Computed values

substitutional fluorine impurity (F_O) in amorphous InGaZnO4 prepared by melt quenching at 3 K/ps, original O-site coordination: 1 Ga + 3 Zn at 1.85, 2.03, 2.07 and 2.09 Å, respectively by HISS (remark: a learned potential made the glass; not checked against measurements; one site in one model) => (+1/−1) thermodynamic transition level below the conduction band edge -0.47 eV
α-quartz silica in P3_221, B substitutional on Si next to the H interstitial, charge -1, spin 1/2, about C1 symmetry, nucleus: O with 2 Si at 1.61 Å, 2.43 Å from the atom with the most spin by HSE06 (remark: this charge is never the stable one) => p contribution to the site's PAW-sphere spin magnetisation 0.015 electrons